1. an isolated pair of neutral Ge and Ag atoms, lowest electronic state found, relative to the separate atoms: scalar-relativistic Hartree-Fock (remark: not checked against measurements) pair interaction energy at an interatomic distance of 1.3 Å 42.14 eV, pair interaction energy at an interatomic distance of 1.4 Å 26.76 eV, pair interaction energy at an interatomic distance of 1.5 Å 17.08 eV, pair interaction energy at an interatomic distance of 1.6 Å 10.88 eV, pair interaction energy at an interatomic distance of 1.8 Å 4.223 eV, pair interaction energy at an interatomic distance of 2 Å 1.325 eV